Simulation summary

Formula	System	Theory	Remark	E_ads of the molecule (negative = bound) [eV]
bare (0001) face of ruthenium	isopropoxodimethylaluminium adsorbed on a full inhibitor layer of acetylacetone (enol) (bound by Hacac → C5H7O2* + ½ H2; 2.5 per nm²), less one molecule per cell,, A = 1.57 nm² per cell	rev-vdW-DF2//r2SCAN+rVV10	not checked against measurements	-1.39
methylated amorphous SiO2 with 2.8 Si-CH3/nm² and 1.4 OH/nm² (model of SiOCH)	phenol adsorbed, A = 1.45 nm² per cell	optB88-vdW//r2SCAN+rVV10	not checked against measurements; one patch of a glass that a learned potential made; the slab may have a lower form	-1.02